Computed values

LaRh4Sn in F-43m
functional: r2SCAN
N(EF) including spin-orbit coupling: 0.87 per eV per atom

Ru2WV5 in I4/mmm, No. 139
functional: r2SCAN
N(EF) including spin-orbit coupling: 0.62 per eV per atom
cohesive energy including spin-orbit coupling: 5.67 eV/atom

YbAu3Al7 in R-3c
functional: r2SCAN
N(EF) including spin-orbit coupling: 0.81 per eV per atom

CaPt2Si2 in P4/nmm
functional: r2SCAN
N(EF) including spin-orbit coupling: 0.42 per eV per atom
cohesive energy including spin-orbit coupling: 5.34 eV/atom